formula & symmetry & theory & result \\
\hline
In$_{4}$AlGaP$_{2}$Sb$_{4}$ & P1 & PBEsol & shear modulus (Hill average) 26.68 GPa; Young's modulus (Hill average) 68.42 GPa; highest zone-centre vibration of the computed cell 404.7 cm⁻¹; energy of mixing from In2AlPSb2 and In2GaPSb2 in the Cm structure 0.532 meV/atom; Poisson's ratio (Hill average) 0.282; Vickers hardness (empirical estimate) 4.029 GPa \\
CdSnSSe & P$\bar{6}$m2 & PET-MAD-S 1.6 (machine-learned potential) & shear modulus (Hill average) 17.83 GPa; Young's modulus (Hill average) 48.62 GPa; elastic constant C11 81.90 GPa; elastic constant C12 43.25 GPa; elastic constant C13 42.78 GPa; elastic constant C33 119.9 GPa \\
SrMgAg & P4/nmm & PET-OMAD-S (machine-learned potential) & shear modulus (Hill average) 14.21 GPa; Young's modulus (Hill average) 36.79 GPa; elastic constant C11 44.23 GPa; elastic constant C12 23.79 GPa; elastic constant C13 21.98 GPa; elastic constant C33 44.79 GPa \\
BaPbWO6 & P312 & PBEsol & shear modulus (Hill average) 26.94 GPa; Young's modulus (Hill average) 72.40 GPa; elastic constant C11 164.7 GPa; elastic constant C12 102.5 GPa; elastic constant C13 44.35 GPa \\
Hg$_{3}$ZnSe$_{2}$Te$_{2}$ & Amm2 & Stillinger-Weber (force field) & shear modulus (Hill average) 17.77 GPa; Young's modulus (Hill average) 47.68 GPa; Poisson's ratio (Hill average) 0.342; longitudinal speed of sound in a polycrystal 3.110 km/s; transverse speed of sound in a polycrystal 1.526 km/s; elastic Debye temperature 165.3 K \\
CuInSTe & I2$_{1}$2$_{1}$2$_{1}$ & PET-OMAD-S (machine-learned potential) & shear modulus (Hill average) 20.77 GPa; Young's modulus (Hill average) 55.67 GPa; Poisson's ratio (Hill average) 0.340; longitudinal speed of sound in a polycrystal 3.905 km/s; transverse speed of sound in a polycrystal 1.921 km/s; elastic Debye temperature 219.8 K \\
Nb$_{4}$RuMo$_{3}$ & P4/mmm & PET-MAD-S 1.6 (machine-learned potential) & shear modulus (Hill average) 70.74 GPa; Young's modulus (Hill average) 185.7 GPa; elastic constant C11 311.1 GPa; elastic constant C12 98.51 GPa; elastic constant C13 90.82 GPa; elastic constant C33 306.3 GPa \\
KLi$_{2}$Bi & Pmmn & rVV10 & shear modulus (Hill average) 10.07 GPa; Young's modulus (Hill average) 24.88 GPa; highest zone-centre vibration of the computed cell 363.1 cm⁻¹; Poisson's ratio (Hill average) 0.235; longitudinal speed of sound in a polycrystal 2.791 km/s; transverse speed of sound in a polycrystal 1.643 km/s \\
TaPt$_{6}$Sn & P4/mmm & MACE-MPA-0 (machine-learned potential) & shear modulus (Hill average) 57.62 GPa; Young's modulus (Hill average) 158.5 GPa; elastic constant C11 300.2 GPa; elastic constant C12 178.7 GPa; elastic constant C13 170.6 GPa; elastic constant C33 275.6 GPa \\
InAlO$_{3}$ & Pm$\bar{3}$m & SevenNet-l3i5 (machine-learned potential) & shear modulus (Hill average) 85.78 GPa; Young's modulus (Hill average) 224.0 GPa; elastic constant C11 294.6 GPa; elastic constant C12 140.9 GPa; elastic constant C44 92.30 GPa; Poisson's ratio (Hill average) 0.306 \\
Cs$_{2}$PdH$_{6}$ & Fm$\bar{3}$m & PBEsol & shear modulus (Hill average) 5.52 GPa; Young's modulus (Hill average) 14.56 GPa; elastic constant C11 20.68 GPa; elastic constant C12 9.70 GPa; elastic constant C44 5.55 GPa \\
Sr$_{2}$LuWO$_{6}$ & C2/m & PET-OMAD-S (machine-learned potential) & shear modulus (Hill average) 46.39 GPa; Young's modulus (Hill average) 124.9 GPa; Poisson's ratio (Hill average) 0.346; longitudinal speed of sound in a polycrystal 5.052 km/s; transverse speed of sound in a polycrystal 2.450 km/s; elastic Debye temperature 343.9 K \\
Cd$_{6}$Te$_{5}$S & I222 & PET-OMat-S (machine-learned potential) & shear modulus (Hill average) 16.18 GPa; Young's modulus (Hill average) 42.98 GPa; highest zone-centre vibration of the computed cell 233.2 cm⁻¹; energy of mixing from CdTe and CdS in the P3121 structure 12.62 meV/atom; Poisson's ratio (Hill average) 0.328; longitudinal speed of sound in a polycrystal 3.229 km/s \\
MgScPdSn & F-43m & PET-OMAD-S (machine-learned potential) & shear modulus (Hill average) 22.07 GPa; Young's modulus (Hill average) 60.86 GPa; elastic constant C11 93.80 GPa; elastic constant C12 78.47 GPa; elastic constant C44 43.24 GPa; Poisson's ratio (Hill average) 0.379 \\
Cu$_{3}$Rh$_{2}$Pt & P3m1 & SevenNet-l3i5 (machine-learned potential) & shear modulus (Hill average) 61.25 GPa; Young's modulus (Hill average) 166.6 GPa; elastic constant C11 320.5 GPa; elastic constant C12 169.2 GPa; elastic constant C13 130.6 GPa; elastic constant C33 287.2 GPa \\
Lu4N2O3 & C2/m & PET-OMat-S+D3(BJ) (machine-learned potential) & shear modulus (Hill average) 68.85 GPa; Young's modulus (Hill average) 176.2 GPa; Poisson's ratio (Hill average) 0.279; longitudinal speed of sound in a polycrystal 4.739 km/s; transverse speed of sound in a polycrystal 2.622 km/s; elastic Debye temperature 358.4 K \\
NbRhCo$_{2}$ & P4/mmm & SevenNet-l3i5 (machine-learned potential) & shear modulus (Hill average) 55.21 GPa; Young's modulus (Hill average) 152.1 GPa; elastic constant C11 292.1 GPa; elastic constant C12 179.2 GPa; elastic constant C13 175.4 GPa; elastic constant C33 234.1 GPa \\
Hf3NbCN3 & I4mm & PET-OMat-S (machine-learned potential) & shear modulus (Hill average) 147.9 GPa; Young's modulus (Hill average) 370.6 GPa; elastic constant C11 537.5 GPa; elastic constant C12 118.5 GPa; elastic constant C13 115.1 GPa; elastic constant C33 477.9 GPa \\
Co2SnGe2 & P-3m1 & PET-OMat-S (machine-learned potential) & shear modulus (Hill average) 35.36 GPa; Young's modulus (Hill average) 96.18 GPa; elastic constant C11 146.0 GPa; elastic constant C12 89.04 GPa; elastic constant C13 74.28 GPa; elastic constant C33 298.0 GPa \\
CaGa$_{3}$Ge & Cm & PET-OMat-S (machine-learned potential) & shear modulus (Hill average) 20.52 GPa; Young's modulus (Hill average) 53.75 GPa; Poisson's ratio (Hill average) 0.310; longitudinal speed of sound in a polycrystal 3.869 km/s; transverse speed of sound in a polycrystal 2.031 km/s; elastic Debye temperature 243.2 K \\
Mg$_{2}$Hg$_{3}$Zn$_{3}$Te$_{8}$ & P3m1 & PBEsol & shear modulus (Hill average) 14.88 GPa; Young's modulus (Hill average) 39.95 GPa; elastic constant C11 63.05 GPa; elastic constant C12 33.50 GPa; elastic constant C13 27.47 GPa; elastic constant C33 78.32 GPa \\
CsLiCdTeSe & C2221 & PET-OMat-S (machine-learned potential) & shear modulus (Hill average) 8.06 GPa; Young's modulus (Hill average) 20.96 GPa; highest zone-centre vibration of the computed cell 289.2 cm⁻¹; energy of mixing from CsLiCdTe2 and CsLiCdSe2 in the I-4m2 structure 6.490 meV/atom; Poisson's ratio (Hill average) 0.300; longitudinal speed of sound in a polycrystal 2.461 km/s \\
CoRhIn$_{2}$O$_{8}$ & P$\bar{1}$ & MACE-MPA-0 (machine-learned potential) & shear modulus (Hill average) 54.05 GPa; Young's modulus (Hill average) 140.5 GPa; highest zone-centre vibration of the computed cell 591.0 cm⁻¹; energy of mixing from RhInO4 and CoInO4 in the P21/c structure 0.227 meV/atom; Poisson's ratio (Hill average) 0.300; longitudinal speed of sound in a polycrystal 5.538 km/s \\
Y$_{3}$Sc$_{2}$InN$_{6}$ & P4/mmm & PET-MAD-S 1.6 (machine-learned potential) & shear modulus (Hill average) 121.5 GPa; Young's modulus (Hill average) 291.7 GPa; elastic constant C11 334.6 GPa; elastic constant C12 74.56 GPa; elastic constant C13 83.66 GPa; elastic constant C33 307.9 GPa \\
In$_{2}$AlP$_{2}$N & Cm & PET-OMat-S (machine-learned potential) & shear modulus (Hill average) 40.92 GPa; Young's modulus (Hill average) 105.1 GPa; Poisson's ratio (Hill average) 0.285; Vickers hardness (empirical estimate) 6.180 GPa; longitudinal speed of sound in a polycrystal 5.500 km/s; transverse speed of sound in a polycrystal 3.018 km/s \\
ordered InP$_{0.75}$Sb$_{0.25}$ & Pmm2 & PBEsol & shear modulus (Hill average) 28.26 GPa; Young's modulus (Hill average) 73.04 GPa; Poisson's ratio (Hill average) 0.292; Vickers hardness (empirical estimate) 4.267 GPa; longitudinal speed of sound in a polycrystal 4.350 km/s; transverse speed of sound in a polycrystal 2.356 km/s \\
Ba$_{2}$HfS$_{2}$Te$_{2}$ & I4/mmm & PET-OMat-S (machine-learned potential) & shear modulus (Hill average) 22.56 GPa; Young's modulus (Hill average) 57.69 GPa; elastic constant C11 100.3 GPa; elastic constant C12 35.49 GPa; elastic constant C13 16.49 GPa; elastic constant C33 66.59 GPa \\
MgTiF6 & Fm-3m & LDA & shear modulus (Hill average) 38.05 GPa; Young's modulus (Hill average) 101.1 GPa; elastic constant C11 252.5 GPa; elastic constant C12 21.08 GPa; elastic constant C44 13.92 GPa \\
Hf2Co3Al & Cmmm & PET-OMat-S (machine-learned potential) & shear modulus (Hill average) 68.44 GPa; Young's modulus (Hill average) 178.3 GPa; Poisson's ratio (Hill average) 0.303; longitudinal speed of sound in a polycrystal 4.753 km/s; transverse speed of sound in a polycrystal 2.528 km/s; elastic Debye temperature 344.9 K \\
SrMgGa$_{2}$ & Fm$\bar{3}$m & MACE-MPA-0 (machine-learned potential) & shear modulus (Hill average) 8.68 GPa; Young's modulus (Hill average) 23.93 GPa; elastic constant C11 59.00 GPa; elastic constant C12 19.79 GPa; elastic constant C44 4.67 GPa; Poisson's ratio (Hill average) 0.379 \\
Cd$_{2}$HgZnS$_{4}$ & P$\bar{4}$m2 & PET-MAD-S 1.6 (machine-learned potential) & shear modulus (Hill average) 19.07 GPa; Young's modulus (Hill average) 51.88 GPa; elastic constant C11 90.99 GPa; elastic constant C12 37.03 GPa; elastic constant C13 55.32 GPa; elastic constant C33 81.16 GPa \\
GaAl$_{3}$N$_{3}$P & Amm2 & PET-OMat-S (machine-learned potential) & shear modulus (Hill average) 77.31 GPa; Young's modulus (Hill average) 195.5 GPa; Poisson's ratio (Hill average) 0.265; Vickers hardness (empirical estimate) 11.67 GPa; longitudinal speed of sound in a polycrystal 8.229 km/s; transverse speed of sound in a polycrystal 4.655 km/s \\